DFT results

With r2SCAN + T-matrix and Boltzmann transport, we obtain for Ir on the Si site in 4H-carborundum (4H, hexagonal silicon site, +1 charge state, electron-phonon scattering neglected, isotropic average) (remark: this method missed its lab check on dopants that give free carriers; the defect's scattering is probably a little low; rough, as it's largely extrapolated to long waves) a lattice thermal conductivity at 300 K (1e21 defects/cm³) of 38.7 W/(m K). With transition-state theory on optB88-vdW//r2SCAN+rVV10, we obtain for the reaction Mo(MeCp)(CO)2(NO) → O* + C8H7MoNO2* (Mo(MeCp)(CO)2(NO) = dicarbonyl(methylcyclopentadienyl)(nitrosyl)molybdenum) at a full inhibitor layer of butanethiol (bound by BuSH → C4H9S* + ½ H2; 5.9 per nm²) on bare Mo(110) (1.54 nm² cell, gas at 10 Pa) (remark: not checked against measurements; from a constrained structure, not a true saddle; the top may be a constrained point on the way into the layer; with estimated vibrations) a Arrhenius activation energy of the reaction from the adsorbed state (250 °C) of 3.96 eV, a log10 of the rate constant of the reaction from the adsorbed state in s⁻¹ (250 °C) of -28.2 and a log10 of the reaction probability per collision (250 °C) of -41.5. Calculations on a Zn atom (bonded to 4 O at 1.97 to 2.06 Å) in amorphous oxide with a metal composition of In:Ga:Zn = 3:1:2 (defect-free, melt-quenched sample 5) with r²SCAN (remark: such values missed their lab check; a learned potential made the glass; the sign means little, as η is near 1) yield a quadrupole coupling C_Q of ⁶⁷Zn of 15.3 MHz and a field-gradient asymmetry η of 0.95. Calculations on interstitial H next to interstitial N in wurtzite AlN (space group P63mc) (charge +1, spin 1/2, about C1 symmetry, nucleus: Al with 4 N at 1.85 to 1.87 Å, 1.85 Å from the atom with the most spin) with DD-PBE0 on HSE06 geometries (remark: the isotropic part lacks core polarization) yield an isotropic ²⁷Al hyperfine coupling a of -23.3 MHz and an axial ²⁷Al hyperfine coupling b (A∥ = a + 2b) of 0.55 MHz. Calculations on wurtzite-structure AlN containing 16.7 at.% zinc and 16.7 at.% titanium relative to total cations ((0001) film, -3% biaxial strain, one Al32Zn8Ti8N48 SQS) with r²SCAN (remark: not checked against measurements) yield a static permittivity perpendicular to c (at fixed strain) of 9.56 and a static permittivity along c (at fixed strain) of 11.20. With HSE06-D3(BJ)//r2SCAN+rVV10, we obtain for the ligand transfer O* + PCl3 → O-PCl2* + Cl*, which hands Cl to a top Si atom (originally bonded to 4 O) on amorphous SiO2 with 1.4 free OH per nm² (1.45 nm² cell) (remark: not checked against measurements; one patch of a glass that a learned potential made; the site is in a strained three-membered ring; the surface is metastable, as it has a lower form) an activation barrier (from the adsorbed state) of 1.52 eV, a transition-state energy (relative to the separated reactants) of 0.96 eV, a reverse barrier of 2.63 eV and an overall barrier (largest rise from any state to a later one) of 1.52 eV. Calculations on La on the Hf site in baddeleyite-type hafnium dioxide (charge +1, spin 1, about C1 symmetry, nucleus: Hf with 7 O at 2.00 to 2.31 Å, 2.11 Å from the atom with the most spin) with HSE06 (remark: a lower, rearranged state exists; the isotropic part lacks core polarization) yield an isotropic ¹⁷⁷Hf hyperfine coupling a of -11.9 MHz and an axial ¹⁷⁷Hf hyperfine coupling b (A∥ = a + 2b) of -0.58 MHz. With r2SCAN+rVV10 with HSE06 band edges, we obtain for Ni on the In site in indium(III) phosphide (Δμi = 0 for all elements, relative to the elemental phases) (remark: not checked against measurements) a formation energy with Fermi level in mid gap of 1.66 eV and a most stable charge with Fermi level in mid gap of -1 e. With transition-state theory on rev-vdW-DF2//r2SCAN+rVV10, we obtain for the etch step *NH2 + *NH → *N + NH3(g) (NH3 forming from NH2 and a neighbouring NH; once the site has reacted with 3 HCl) on clean GaN(10-10) (A_cell = 0.99 nm²) (remark: not checked against measurements; the initial surface may have a lower form; the products lie above the transition state) a log10 of the rate constant of crossing the barrier in s⁻¹ (25 °C) of -34.6, a log10 of the rate constant of crossing the barrier in s⁻¹ (250 °C) of -13.7 and a log10 of the rate constant of crossing the barrier in s⁻¹ (600 °C) of -2.6. With r²SCAN, we obtain for an O atom (of a hydroxyl; neighbours Ga at 1.89 Å (which has 4 O), Zn at 2.17 Å (5 O), In at 2.19 Å (5 O); H at 1.012 Å; 1.01 Å from the defect) at interstitial H (charge +1; as a hydroxyl; nearest metals Ga at 2.5 Å, In at 2.6 Å, In at 2.6 Å, Zn at 2.8 Å and In at 2.9 Å) in amorphous In-Ga-Zn oxide (In:Ga:Zn = 2:1:1) (remark: such values missed their lab check; a learned potential made the glass) a quadrupole coupling C_Q of ¹⁷O of -4.55 MHz and a field-gradient asymmetry η of 0.82. With ωB97M-V/SMD//B3LYP-D4 with no outer waters, we obtain for [Bi(C2H8N2)(H2O)5]3+ (solvent: water) (distorted pentagonal bipyramidal, singlet, ligand bound by 2 amine N; ligand, in any protonation state: ethylenediamine) an intrinsic atomic orbital charge on Bi of 1.75 e, an intrinsic atomic orbital charge on the ethylenediamine ligand of 0.62 e, a mean intrinsic atomic orbital charge per water ligand of 0.13 e and an intrinsic atomic orbital charge on the most positive H of 0.438 e. Calculations on the aqueous oxidation of the Si-Si bond of Si(OSiH3)(SiH3)(OH)-SiH3 (a cluster model of silicon with oxygen) by HO2⁻ (with 3 extra water molecules treated explicitly, 1 mol L⁻¹ etchant, oxidation via a multistep mechanism) with ωB97M-V/C-PCM//B3LYP-D4 (remark: this method missed its lab check; the change with temperature is unreliable) yield a log10 of the Eyring rate per bond in s⁻¹ (80 °C, 1 mol/L of etchant) of 8.5. With r²SCAN, we obtain for cubic CLuRh3 (space group Pm-3m, No. 221) (geometry optimized at the r²SCAN level) a mean Fermi velocity of 5.18 ×10⁵ m/s. With r2SCAN+rVV10//rev-vdW-DF2, we obtain for the reaction Ru(C6H6)(chd)* → Ru(chd)* + C6H6* on Ru(0001) precovered with 3.8 NH per nm² (1.59 nm² cell, chd: 1,3-cyclohexadiene) (remark: the same calculation in rev-vdW-DF2 missed its lab check on clean surfaces' barriers; the path may rise further; only an estimate, as no saddle converged) an activation barrier from the adsorbed reactant of 1.02 eV. With scalar-relativistic r2SCAN, we obtain for an isolated pair of neutral Mo and Pd atoms (lowest electronic state found, the interaction energy over the bare nuclei's repulsion) (remark: not checked against measurements) a screening function (0.3 Å apart) of 0.122, a screening function (0.35 Å apart) of 0.0979, a screening function (0.4 Å apart) of 0.0775, a screening function (0.45 Å apart) of 0.0616, a screening function (0.5 Å apart) of 0.0500 and a screening function (0.6 Å apart) of 0.0343. With r2SCAN on r2SCAN+rVV10 geometries, we obtain for a surface Zr atom (bonded to 6 O, and to N of the adsorbate; 1.5 Å below the adsorbate-free surface's top heavy atom; one of 2 alike) beside the adsorbed product of the step O-H* + ZrCp(NMe2)3 → O-Zr(C5H5)(NMe2)2* + HNMe2 on hydroxylated m-ZrO2(-111) slab with 4.5 bridge-bonded OH per nm² of surface (θ = 0.75 nm⁻²) (remark: the product may have lower forms) a Bader charge of Zr (ground state) of 2.65 e, a Bader charge of Zr (with the core hole, counting its charge) of 2.67 e and a range of the initial-state Zr 3d5/2 shifts over the like atoms (highest less lowest) of 0.27 eV. Calculations on the etch step (*N)2(*NH)SiF + HF(g) + NH3(g) → (*N)(*NH)SiF2 + *NH + NH3(g) (HF breaking the Si-N back bond (to *N), with NH3 as the proton's relay) on β-Si3N4(0001) surface with 6.0 OH groups and 6.0 NH groups per nm² (A_cell = 1.50 nm²) with HSE06-D3(BJ)//r2SCAN+rVV10 (remark: not checked against measurements; a better way to the gas may need less; the surface is metastable, as it has a lower form) yield a desorption energy of the gaseous product of 0.42 eV. With r2SCAN-D4/SMD//B3LYP-D4, we obtain for Ge(SiH3)F2-H + OH⁻ (aqueous Ge-H cleavage, SiGe cluster model) (associative pathway, 3 additional explicit waters, etchant concentration 1 mol/L) (remark: this method missed its lab check; the change with temperature is unreliable; rough, as its top isn't a saddle; ωB97M-V's barriers for Ge and SiGe are far above those from measured etch rates) a log10 of the Eyring rate per bond in s⁻¹ (80 °C, 1 mol/L of etchant) of -5.1. With LAK on r2SCAN geometries, we obtain for an In atom (bonded to 5 O; 3.17 Å from the defect) at an O vacancy holding one H (charge -1; as H on metal; the missing O was bonded to 3 In; nearest metals In at 2.1 Å, In at 2.4 Å, In at 2.5 Å, In at 3.2 Å and In at 3.6 Å) in amorphous In2O3 (remark: such values missed their lab check, which had only other elements; a learned potential made the glass; it may ionize in a larger cell; metals trap two of the electrons, and in HSE06 such forms are almost never as stable as charge +1; includes a lasting rearrangement of the glass) a quadrupole coupling C_Q of ¹¹⁵In of 186 MHz. Calculations on chlorine substituted for aluminum at the (101)[010] symmetrical tilt grain boundary in theta-CuAl2 (solute replacing Al at 0.3 Å from the GB plane, coverage of 1 atom per 0.92 nm²) with r²SCAN (remark: not checked against measurements; a lower structure of the clean boundary exists; the solute relaxes over 1 Å off that site) yield a segregation energy from a substitutional site in bulk CuAl2 (negative if bound) of -0.52 eV. Calculations on Zn(C2H5)(ads) → Zn(ads) + C2H5(ads) on Rh(111) with harmonic transition-state theory on RPBE//rev-vdW-DF2 yield a log10 of the forward rate constant in s⁻¹ (200 °C) of 3.3, a log10 of the forward rate constant in s⁻¹ (300 °C) of 4.8, a log10 of the forward rate constant in s⁻¹ (400 °C) of 5.9 and a log10 of the backward rate constant in s⁻¹ (300 °C, per site at unit coverages) of 8.2. Calculations on an O atom (bonded to C; accepting an H bond from O) of gaseous trifluoroacetylacetone (enol) (Htfac) (isolated molecule) with r2SCAN on r2SCAN+rVV10 geometries yield a Bader charge of O (ground state) of -1.14 e and a Bader charge of O (with the core hole, counting its charge) of -0.68 e. Calculations on a Zn atom (bonded to 4 O at 1.92 to 2.05 Å) in amorphous In-Ga-Zn oxide (In:Ga:Zn = 1:1:2) (defect-free, quenched sample 5) with r2SCAN with semicore states (remark: such values missed their lab check; a learned potential made the glass) yield a quadrupole coupling C_Q of ⁶⁷Zn of -21.1 MHz. With rev-vdW-DF2, we obtain for an adlayer of atomic I on Al/Rh-terminated RhAl(110) (1.01 nm² cell) (remark: not checked against measurements; at best metastable in rev-vdW-DF2) a mean formation energy per adsorbate (8.9 per nm², against I2(g)) of -1.08 eV. With r2SCAN with a full core hole, we obtain for an O atom (neighbours Ga at 1.82 Å (which has 4 O), In at 2.08 Å (5 O), In at 2.15 Å (6 O)) in amorphous In-Ga-O with In:Ga = 1:1 (pristine structure from quench run 1, 1 eV line broadening, absolute energy scale set by the measured peak of ZnO) (remark: such values missed their lab check; a learned potential made the glass) an onset of the O K-edge absorption (where the cross-section reaches 0.25 Mb) of 531.93 eV, a centroid of the O K-edge absorption (over 528 to 548 eV) of 538.73 eV, a peak energy of the O K-edge absorption (1st of 4 peaks) of 533.7 eV, a peak energy of the O K-edge absorption (2nd of 4 peaks) of 536.6 eV, a peak energy of the O K-edge absorption (3rd of 4 peaks) of 541.6 eV and a peak energy of the O K-edge absorption (4th of 4 peaks) of 545.9 eV. Calculations on the sixth intermediate in the aqueous cleavage of the Si-N bond of Si(NHSiH3)2F-NHSiH3 (a cluster model of silicon nitride) by water (helped by H3PO4) (3 further explicit waters, etchant at 1 mol/L, associative path; at this point: adduct) with B3LYP-D4/C-PCM yield a Si-N distance (bond to the leaving group) of 1.951 Å, a Si-O distance (new bond) of 1.673 Å and an angle between the new bond and the bond to the leaving group of 86 degrees. With r²SCAN, we obtain for Nb substituted at the Ti position in non-crystalline TiN (site-averaged) (remark: a learned potential made the glass) a Bader charge of Nb of 1.67 e, a Bader volume of Nb of 13.3 Å³, a magnetic moment of Nb of 0.0 μB and a distance from Nb to its nearest atom of 2.06 Å. Calculations on the reaction Al* + F* + HI(g) → AlI* + HF(g) at a top Al atom (originally bonded to 3 F and 3 O) on fluorinated α-Al2O3(0001), with 10.2 F per nm² (in a rebuilt form of the surface, 1.37 nm² cell) with HSE06-D3(BJ)//r2SCAN+rVV10 (remark: not checked against measurements; the starting site has a lower form; the surface has many rebuilt forms, and lower ones may exist) yield a reaction energy of the ligand's uptake of 0.00 eV. With DLPNO-CCSD(T)/CBS//B3LYP-D4 plus ωB97M-V/SMD solvation with no outer waters, we obtain for the aqueous equilibrium [WO4]²⁻ + C2H2O4 ⇌ [WO2(C2O4)(OH)2]²⁻ (ligand, in any protonation state: oxalate) (remark: not checked against measurements, and ωB97M-V/SMD's mean absolute error on binding constants is 8.1 log units) a log10 of the equilibrium constant at 25 °C of 14.2. With r2SCAN ΔSCF on r2SCAN+rVV10 geometries, we obtain for a Cl atom (bonded to Al) of intact adsorbed AlCl3 on clean amorphous InGaZnO4 surface (θ = 0.86 nm⁻²) (remark: not checked against measurements; one small patch, and a learned potential made the glass) a core-level Cl 2p3/2 binding-energy shift (relative to Cl bonded to Al in gaseous AlCl3) of -2.13 eV, an initial-state part of the Cl 2p3/2 shift (relative to Cl bonded to Al in gaseous AlCl3) of -0.81 eV and a final-state (screening) part of the Cl 2p3/2 shift (relative to Cl bonded to Al in gaseous AlCl3) of -1.32 eV. With r²SCAN, we obtain for a vacancy of As next to a vacancy of B in cubic BAs (space group F-43m) (in its lowest form at each charge) (remark: one charge would lose its carrier to a band; not checked against measurements) a transition level above valence band (+1/0) of -0.11 eV, a pressure coefficient of the transition level's height above the valence band (+1/0) of -31 meV/GPa and a pressure coefficient of the transition level's depth below the conduction band (+1/0) of 24 meV/GPa. With PBE0-D3(BJ)//ωB97X-D3(BJ), we obtain for the gas-phase ion-pair formation e⁻ + AlMe(NH2) → Al(NH2)⁺ + CH3⁻ + e⁻ (remark: not checked against measurements) a thermochemical threshold energy at 0 K of 10.17 eV.